TASK on r²SCAN+rVV10 geometries run on P-3m1 HfS₂ doped with 3.1×10^20 cm^-3 V on Hf sites (2.08% substitution), bulk layered crystal, periodic array of neutral dopants, at the undoped r2SCAN+rVV10 lattice, no spin-orbit coupling (remark: not checked against measurements) finished: theoretical ⟨E⟩ − Ev of the minority-spin impurity band in the bandgap = 1.75 eV, theoretical bottom of the in-gap minority-spin impurity band, measured from the valence band maximum = 1.70 eV, theoretical top of the minority-spin in-gap impurity band relative to the VBM = 1.80 eV, electron filling of the in-gap impurity band (minority spin) = 0.0 %, V character of the minority-spin in-gap impurity band = 78 %, projection of the spin-down (minority) in-gap impurity band onto the atoms adjacent to V = 8 %
HSE06 on r²SCAN geometries run on cubic BN (F-43m) containing 1.3×10²¹ cm⁻³ substitutional Zn on B sites (1.56% site fraction), periodic array of neutral dopants, at the undoped r2SCAN lattice, no spin-orbit coupling (remark: not checked against measurements; its carriers are neither clearly free nor bound; the valence band edge is ill-defined) finished: theoretical ⟨E⟩ − Ev of the minority-spin impurity band in the bandgap = 0.49 eV, theoretical bottom of the in-gap minority-spin impurity band, measured from the valence band maximum = 0.38 eV, theoretical top of the minority-spin in-gap impurity band relative to the VBM = 0.61 eV, electron filling of the in-gap impurity band (minority spin) = 56 %, Zn character of the minority-spin in-gap impurity band = 16 %, projection of the spin-down (minority) in-gap impurity band onto the atoms adjacent to Zn = 38 %
DFT-r2SCAN run on AlP (F-43m) with Ge on 3.12% of the P sites (7.6×10²⁰ cm⁻³), periodic array of neutral dopants, at the undoped r2SCAN lattice, site symmetry -43m, no spin-orbit coupling (remark: not checked against measurements; another form is close in energy, and other methods may prefer it; its carriers are neither clearly free nor bound; the valence band edge is ill-defined) finished: theoretical ⟨E⟩ − Ev of the minority-spin impurity band in the bandgap = 0.22 eV, theoretical bottom of the in-gap minority-spin impurity band, measured from the valence band maximum = -0.06 eV, theoretical top of the minority-spin in-gap impurity band relative to the VBM = 0.41 eV, electron filling of the in-gap impurity band (minority spin) = 67 %, Ge character of the minority-spin in-gap impurity band = 31 %, projection of the spin-down (minority) in-gap impurity band onto the atoms adjacent to Ge = 16 %
DFT-r2SCAN run on Si-doped InAlP₂ (P4̅m2), 1.56% Si_P, 3.4×10²⁰ cm⁻³, ordered alloy, periodic array of neutral dopants, at the undoped r2SCAN lattice, no spin-orbit coupling (remark: not checked against measurements) finished: theoretical ⟨E⟩ − Ev of the minority-spin impurity band in the bandgap = 0.27 eV, theoretical bottom of the in-gap minority-spin impurity band, measured from the valence band maximum = 0.15 eV, theoretical top of the minority-spin in-gap impurity band relative to the VBM = 0.43 eV, electron filling of the in-gap impurity band (minority spin) = 2 %, Si character of the minority-spin in-gap impurity band = 18 %, projection of the spin-down (minority) in-gap impurity band onto the atoms adjacent to Si = 26 %